Calculated properties

* SiO₂ on polar-face GaN, Ga atom (bonded to 2 N at 1.87 to 1.91 Å, 1 O at 1.93 Å and 1 F at 2.08 Å; bonded to the added F; 0.7 Å into the GaN from the interface at the Ga face (0001) of GaN) at an N vacancy with added F (charge +2; 1.4 Å into the GaN from the interface at the Ga face (0001) of GaN) in a stack: HSE06 ΔSCF (remark: atoms' shifts narrowly missed their lab check; one small model of the interface) core-level Ga 2p binding-energy shift (relative to the same atom without the defect) 1.62 eV
* gas-phase ligand exchange Ir(cod)Cp + Al(CH3)3 → Ir(CH3)(cod) + Al(CH3)2Cp, cod: 1,5-cyclooctadiene: transition-state theory with Eckart tunneling on ωB97M-V//ωB97X-D3(BJ) (remark: not checked against measurements; in ωB97M-V at 300 °C it's limited by the products' separation, so only an upper bound; part of the path wasn't followed, so the barrier may be higher) log10 of the reaction probability per collision (100 °C, high-pressure limit) -24.3, log10 of the reaction probability per collision (200 °C, high-pressure limit) -18.9, log10 of the reaction probability per collision (300 °C, high-pressure limit) -15.4, log10 of the reaction probability per collision (400 °C, high-pressure limit) -12.9
* amorphous In-Ga mixed oxide with a molar In-to-Ga ratio of 1:5, Ga atom (neighbours O at 1.81, 1.83, 1.86 and 1.87 Å; nearest metal Ga at 3.02 Å; 2.45 Å from the defect) at interstitial H (charge +1; as a hydroxyl; nearest metals Ga at 2.4 Å, Ga at 2.5 Å, Ga at 2.6 Å, Ga at 3.0 Å and Ga at 3.4 Å): HSE06 ΔSCF on r2SCAN geometries (remark: not checked against measurements; a learned potential made the glass; without the cell's charged background, about 0.2 eV higher per unit of positive charge) core-level Ga 2p binding-energy shift (relative to its element's mean in the defect-free film) 0.17 eV
* otherwise clean GaN(10-10), reaction Cl* + H* → HCl(g) (recombinative desorption) at two top atoms that face each other across a trough (Ga-Cl and N-H), 1.32 nm² cell: RPBE//r2SCAN+rVV10 (remark: not checked against measurements) reaction energy (to the separated products) 2.23 eV
* SiH₂I₂(ads) → SiHI₂(ads) + H(ads) on Si-terminated CoSi₂(111) at an EtCp precoverage of 3.4 nm⁻², 1.49 nm² cell: RPBE//rev-vdW-DF2 (remark: the layer has a lower arrangement that the search missed; the barrier may be too low, as DFT didn't follow the whole path) energy of the transition state relative to the gas-phase reactant 2.61 eV
* intermediate in the gas-phase formation of Ga(C₂H₅)(CH₃)₂ and Al(C₂H₅)(CH₃)₂ from Ga(C₂H₅)₂(CH₃) and Al(CH₃)₃ via ligand exchange, singlet, with both the old and the new bonds: PBE0-D3(BJ)//ωB97X-D3(BJ) (remark: not checked against measurements) enthalpy at 298 K relative to the separated reactants -66.4 kJ/mol
* a free-standing (001) film of 6 cation layers cut from polar orthorhombic (Pca21) HfO2, polar axis c, with 3 H2O taken up on each face per 26 Å² cell, faces named by its polarization as cut: r2SCAN+rVV10 (remark: not checked against measurements; the film left that phase as it relaxed, and what it became depends on the search) change from the bulk in the spacing between cation layers 1 and 2 (counted from the polarization's positive face) 10.2 %, change from the bulk in the spacing between cation layers 2 and 3 (counted from the polarization's positive face) -7.8 %, change from the bulk in the spacing between cation layers 3 and 4 (counted from the polarization's positive face) 11.6 %, change from the bulk in the spacing between cation layers 4 and 5 (counted from the polarization's positive face) -7.7 %, change from the bulk in the spacing between cation layers 5 and 6 (counted from the polarization's positive face) 10.2 %
* reaction AlH3(N(CH3)3)* → AlH2(N(CH3)3)* + H* on Al-terminated θ-CuAl2(001) precovered with 1.1 iPr-amd per nm², 1.83 nm² cell, iPr-amd: N,N'-diisopropylacetamidinate: harmonic transition-state theory on r2SCAN+rVV10//rev-vdW-DF2 (remark: the same calculation in rev-vdW-DF2 missed its lab check on clean surfaces' barriers; the saddle is mainly another motion than the bond's breaking; may be too fast, as any rise to the separated fragments isn't counted) log10 of the forward rate constant in s⁻¹ (200 °C) 7.2, log10 of the forward rate constant in s⁻¹ (300 °C) 8.3, log10 of the forward rate constant in s⁻¹ (400 °C) 9.1, log10 of the reaction probability per collision from the gas (300 °C, if the layer doesn't block it) 0.0
* amorphous Ga-Zn mixed oxide with a molar Ga-to-Zn ratio of 1:1, Zn atom (bonded to 4 O; 3.34 Å from the defect) at an O vacancy with one H 2.5 Å away (charge -1; as H on metal; the missing O was bonded to 1 Ga and 2 Zn; the metals nearest to the vacant site are Ga at 1.6 Å, Zn at 1.7 Å, Zn at 2.2 Å, Ga at 2.9 Å and Ga at 3.3 Å): HSE06 on r2SCAN geometries (remark: such values missed their lab check; a learned potential made the glass; metals trap two of the electrons) quadrupole coupling C_Q of ⁶⁷Zn 21.7 MHz
* aqueous cleavage of the Si-O bond of Si(OH)3-OH by water (helped by F⁻), 3 further explicit waters, etchant at 1 mol/L, associative path: PBE0-D3(BJ)/SMD//B3LYP-D4 (remark: this method missed its lab check) Gibbs energy of the reactant complex relative to the separated reactants (25 °C) -1.0 kJ/mol, Gibbs energy of the first transition state relative to the separated reactants (Si-O forms and 2 H transfers, 25 °C) 78.0 kJ/mol, Gibbs energy of the first intermediate relative to the separated reactants (adduct, 25 °C) 59.0 kJ/mol, Gibbs energy of the second transition state relative to the separated reactants (2 H transfers, 25 °C) 69.1 kJ/mol, Gibbs energy of the second intermediate relative to the separated reactants (adduct, 25 °C) 58.7 kJ/mol, Gibbs energy of the third transition state relative to the separated reactants (Si-O breaks, 25 °C) 66.0 kJ/mol
* N₂O(a) → N₂(a) + O(a) on Ru(0001) precovered with 1.3 hexafluoroacetylacetonato ligands/nm², 1.59 nm² cell, hfac: hexafluoroacetylacetonate: optB88-vdW//rev-vdW-DF2 (remark: the same calculation in rev-vdW-DF2 missed its lab check on clean surfaces' barriers) activation barrier from the adsorbed reactant 0.08 eV, reverse activation barrier from the separately adsorbed products 3.21 eV, energy of the transition state relative to the gas-phase reactant -1.10 eV
* gaseous MoOCp(CO)(NO): r2SCAN-D4//ωB97X-D3(BJ) energy of the triplet relative to the singlet 27.6 kJ/mol
* reaction H₂O* + Cl* → HCl* + OH* on Mo(110) precovered with 5.3 Cl per nm², 1.12 nm² cell: optB88-vdW//rev-vdW-DF2 (remark: the same calculation in rev-vdW-DF2 missed its lab check on clean surfaces' barriers; the layer rearranges into a higher form than its reference, and a lower one may exist; the saddle has no imaginary mode on a rigid slab) activation barrier from the separately adsorbed reactants 1.01 eV
* amorphous mixed oxide of indium, gallium and zinc in the atomic proportions 1:3:2, Zn atom (bonded to 4 O; 2.87 Å from the defect) at interstitial H (charge +1; as a hydroxyl; nearest metals Ga at 2.4 Å, In at 2.6 Å, Ga at 2.7 Å, Zn at 2.9 Å and Ga at 3.2 Å): HSE06 on r2SCAN geometries (remark: such values missed their lab check; a learned potential made the glass) quadrupole coupling C_Q of ⁶⁷Zn 14.1 MHz
* wurtzite BeO [P63mc], Na migration by the vacancy mechanism, path: the lowest for long-range travel within one plane, on Be's site, paired with a vacancy of Be, charge -3: r2SCAN (remark: the pair may not be bound; not checked against measurements) lowest principal value of the saddle's elastic dipole less the ground state's orientation average (positive if it expands the crystal) -3.9 eV, middle principal value of the saddle's elastic dipole less the ground state's orientation average (positive if it expands the crystal) 3.3 eV, highest principal value of the saddle's elastic dipole less the ground state's orientation average (positive if it expands the crystal) 9.4 eV
* amorphous mixed oxide of indium, gallium and zinc in the atomic proportions 3:2:1, O atom (bonded to 3 In and 1 Ga; 3.66 Å from the defect) at an O vacancy (charge +2; the missing O was bonded to 2 In, 1 Ga and 1 Zn; nearest metals In at 2.5 Å, Zn at 2.5 Å, In at 2.6 Å, Ga at 3.1 Å and Ga at 3.1 Å): r2SCAN (remark: such values missed their lab check; a learned potential made the glass) quadrupole coupling C_Q of ¹⁷O -1.88 MHz, field-gradient asymmetry η 0.60
* near-interface carbon interstitial in SiO₂/4H-SiC(11̄00), 6.2 Å into the 4H-SiC from interface 2, bonded to 1 C + 2 Si at charge +2, bonded to 4 Si at charge -2: HSE06 (remark: one site in one model) net spin moment (charge state +2) 0.00 μB, length of the C atom's shortest bond, to C (charge state +2) 1.256 Å, intrinsic atomic orbital (IAO) charge of the C atom (charge state +2) -0.28 e
* Nb single atom + V_Se(top) + V_Se(bottom), nearest pair, in free-standing 1T-HfSe₂ monolayer, at the transition state for passing through: r2SCAN+rVV10 distance from the sheet's mid-plane 1.00 Å, Bader charge of Nb 0.27 e, shortest Nb-Se distance 2.66 Å, shortest Nb-Hf distance 2.72 Å, deformation energy of the sheet 1.39 eV
* amorphous In-Zn mixed oxide with a molar In-to-Zn ratio of 1:5, O atom (of a hydroxyl; neighbours Zn at 1.94 Å (which has 4 O), Zn at 1.97 Å (4 O), Zn at 2.40 Å (4 O); H at 1.014 Å; 1.01 Å from the defect) at interstitial H (charge +1; as a hydroxyl; nearest metals Zn at 2.3 Å, Zn at 2.4 Å, Zn at 2.5 Å, Zn at 2.6 Å and Zn at 3.1 Å): LAK ΔSCF on r2SCAN geometries (remark: a learned potential made the glass; without the cell's charged background, about 0.2 eV higher per unit of positive charge) core-level O 1s binding-energy shift (relative to its element's mean in the defect-free film) 1.31 eV
* amorphous-phase Ga₂O₃, O atom (bonded to 3 Ga at 1.82 to 1.93 Å) (the higher in coupling of 2 such), defect-free, quenched sample 8: HSE06 on r2SCAN geometries (remark: such values missed their lab check; a learned potential made the glass) quadrupole coupling C_Q of ¹⁷O 6.15 MHz
* amorphous Si₃N₄ surface terminated with 4.3 NH₂ and 4.3 NH groups per nm², band of the antisymmetric N-H stretch of hydrogen-bonded NH2 bonded to Si (one mode per cell) at the reacting site after the step N-H* + HfCl4 → N-HfCl3* + HCl, 1.2 nm² cell: PBEsol (remark: one small patch, and a learned potential made the glass; the product may have lower forms) mean length of the stretching bonds 1.021 Å
* gaseous GaH3(PMe3), name: trihydrido(trimethylphosphine)gallium: binary-encounter-Bethe (BEB) theory on G0W0 levels//ωB97X-D3(BJ) (remark: not checked against measurements) electron energy at the peak of the ionization cross section 69 eV
* reaction MoO₂Cl₂* + H* -> MoO₂Cl* + HCl* on silicon-terminated Mo₃Si(110) precovered with 14.8 H/nm², 1.35 nm² cell: RPBE//rev-vdW-DF2 (remark: the layer rearranges into a higher form than its reference, and a lower one may exist; an adsorbed state may be short-lived) activation barrier from the separately adsorbed reactants 0.76 eV
* free-standing ZrO₂ slab (parent phase: monoclinic P21/c, orientation: (1̄11), cation layers: 6), bare, doped with 2 Sm for Zr and 1 O vacancy per 44 Å² cell, dopants in the second cation layer: one-shot HSE06 on r2SCAN+rVV10 orbitals and geometries (remark: not checked against measurements; includes a move of the O vacancy to the surface; the k-mesh can miss a band edge; 4f levels left out) ionisation energy (face near the dopants) 7.33 eV, ionisation energy (far face) 7.59 eV, electron affinity (face near the dopants) 2.10 eV, electron affinity (far face) 2.36 eV, calculated band gap (counting any surface states) 5.23 eV